Computed values

| compound | system | functional | remark | result |
|---|---|---|---|---|
| clean W(110) | tetrakis(dimethylamido)hafnium adsorbed on a full inhibitor layer of benzenethiol (bound by PhSH → C6H5S* + ½ H2; 2.0 per nm²), less one molecule per cell,, 1.48 nm² supercell | transition-state theory on rev-vdW-DF2//r2SCAN+rVV10 | not checked against measurements; with estimated vibrations | Arrhenius activation energy of molecular desorption (250 °C) 1.92 eV; log10 of the rate constant of molecular desorption in s⁻¹ (150 °C) 0.7; log10 of the rate constant of molecular desorption in s⁻¹ (250 °C) 5.1; log10 of the rate constant of molecular desorption in s⁻¹ (350 °C) 8.1 |
| amorphous SiO$_2$ (4.1 OH per nm²) after chemisorption of cyclopentadienylcobalt dicarbonyl as O-Co(CO)$_2$* at O-H* sites with release of CpH | reaction Co(CO)2* + H2 → Co(CO)(H2)* + CO, A = 1.45 nm², P = 10 Pa | transition-state theory on optB88-vdW//r2SCAN+rVV10 | not checked against measurements; one patch of a glass that a learned potential made; the precursor's own reaction is doubtful; the slab has a lower form | Arrhenius activation energy of desorption of the gaseous product (250 °C) 0.22 eV; log10 of the rate constant of desorption of the gaseous product in s⁻¹ (250 °C) 12.3 |
| clean (100) surface of TiN | reaction SiC3H9* + Cl* → SiC2H6Cl* + CH3* at a full inhibitor layer of chlorotrimethylsilane (bound by SiMe3Cl → SiC3H9* + Cl*; 2.2 per nm²), 1.78 nm² supercell | transition-state theory on optB88-vdW//r2SCAN+rVV10 | r2SCAN+rVV10 missed its lab check on layers' densities and losses; the products may lie far above their lowest places; with estimated vibrations | log10 of the reverse rate constant in s⁻¹ (250 °C) 8.8 |
| a-HfO$_2$ with an OH site density of 6.7 sites/nm² | reaction O-H* + SiH3Cl → O-SiH3* + HCl, 1.19 nm² supercell | rev-vdW-DF2//r2SCAN+rVV10 | not checked against measurements; one patch of a glass that a learned potential made | reaction energy (from the separated reactants to the separated products, with the surface annealed) -0.27 eV |
| clean Cu(111) | reaction [C4H9S]* + Ru(EtCp)(dmpd) → dmpd* + [C4H9S]Ru(EtCp) (Ru(EtCp)(dmpd) = (2,4-dimethylpentadienyl)(ethylcyclopentadienyl)ruthenium) at a full inhibitor layer of butanethiol (bound by BuSH → C4H9S* + ½ H2; 6.1 per nm²), A = 1.48 nm², P = 10 Pa | transition-state theory on r2SCAN+rVV10 | not checked against measurements; a surface atom is drawn up, over an unknown barrier; an inhibitor lifts off the surface, over an unknown barrier; from a constrained structure, not a true saddle; its electronic state is in doubt; the final products' energy is unknown; with estimated vibrations | log10 of the net rate per site in s⁻¹, ignoring competing reactions (150 °C) -59.4; log10 of the net rate per site in s⁻¹, ignoring competing reactions (250 °C) -48.2; log10 of the net rate per site in s⁻¹, ignoring competing reactions (350 °C) -40.6 |
| clean Ru(0001) | reaction Hf(NMe2)4 → C8H23HfN4* + H* (by C-H scission; Hf(NMe2)4 = tetrakis(dimethylamido)hafnium) at a full inhibitor layer of 1-hexene (bound by BuCHCH2 → C6H11* + ½ H2; 4.4 per nm²), 1.57 nm² supercell | r2SCAN+rVV10 | not checked against measurements; the inhibitors move aside, over an unknown barrier | transition-state energy (relative to the separated reactants) 1.69 eV; activation barrier (from the adsorbed state) 2.42 eV; shift of the transition-state energy by the inhibitor (inhibited less uninhibited surface, each at its best site) 5.27 eV; reaction energy (from the separated reactants to the adsorbed products) 0.89 eV |